First-principles data

Ba3HfSn2O9 (barium hafnium tin oxide) [Cmmm] by DFT (PBE) → theoretical band gap 1.75 eV
Ga7AlSb8 (gallium aluminum antimonide) [P-4m2] by PET-OMat-S (machine-learned potential) → stiffness matrix element C44 37.44 GPa
α-CsSnI3 [Pm-3m], +2.4% uniaxial strain along [111] by r2SCAN meta-GGA → lattice parameter a 6.258 Å, calculated density 4.288 g/cc, avg. NN distance r_NN 3.378 Å, shortest Cs–neighbor distance in the first coordination shell 4.376 Å, d_max from Cs to its first coordination shell 4.473 Å, average lateral strain -0.857 % [experiment: unstrained CsSnI3 (α, cubic perovskite, Pm-3m): a = 6.219 Å (high-temperature phase, stable above 426 K)]
MgZn5Te6 (magnesium zinc telluride) [Pmm2] by DFT (PBEsol) → transverse wave speed c_T in a polycrystalline solid 1.974 km/s, elastic Debye temperature θ_D 214.3 K
HfSSe [P3m1] by PET-OMAD-S+D3(BJ) (machine-learned potential) → average volume per atom 21.4 Å³ per atom
NbVO5 (niobium vanadium oxide) [Pnma] by DFT (PBEsol) → average volume per atom 16.5 Å³ per atom
HfMo5CN5 [P3m1], biaxially strained by -3% in the (11-20) plane by DFT (PBEsol) → mean density of states in a window of roughly ±0.4 eV centred on E_F 0.385 states/eV per atom, strain-induced change in total energy 44.61 meV/atom, mean biaxial stress (tension positive) -24.02 GPa
wurtzite CdS, under uniaxial strain of -1% in the [11-20] direction by DFT (PBEsol) → average lateral strain 0.361 %